Calculated properties

compound & symmetry & theory & remark & average altermagnetic splitting ⟨ΔE⟩ from HSE06 [eV] \\
\hline
monoclinic NH$_4$CrCl$_3$ & Cc & a study of an altermagnet's splitting in HSE06 (with r2SCAN+rVV10's k-mesh correction) & from a coarse k-mesh & 0.094 \\
monoclinic Pd$_2$CuF$_6$ & P2$_1$/c & HSE06 & - & 0.061 \\
InVI3 & Pnma & a test of r2SCAN+U+rVV10's magnetic order (no splitting calculated) & not an altermagnet & 0.000 \\
orthorhombic CoBrF & Pmn2$_1$ & HSE06 & - & 0.005 \\